First-principles data

TiV2C2 in R-3m / GGA-PBEsol / formation energy -0.7 eV/atom